First-principles data

NaLiInGaS4 (P1, no. 1) by PBEsol (remark: doubtful) -> hole eff. mass (directional harmonic avg.) 1.384 m₀
Fe6Al5Ga3 (Pm) by HSE06 -> maximum site-projected spin moment 3.013 μ_B